DFT results

We ran ωB97X-D3(BJ) on an intermediate of the gas-phase ligand exchange Rh(CH2CHCH2)3 + Al(N(CH3)2)3 → Rh(CH2CHCH2)2(N(CH3)2) + Al(CH2CHCH2)(N(CH3)2)2 (singlet, with both the old and the new bonds) and found that its length of the Rh–C bond that is cleaved in the reaction is 2.35 Å, its MBO(Rh–C) for the bond broken during the reaction is 0.64, its length of the Al–N bond that is cleaved in the reaction is 1.96 Å, its MBO(Al–N) for the bond broken during the reaction is 0.60, its separation of the rhodium and nitrogen atoms between which the reaction forms a bond is 2.21 Å and its Mayer bond order (MBO) of the Rh–N bond created during the reaction is 0.37.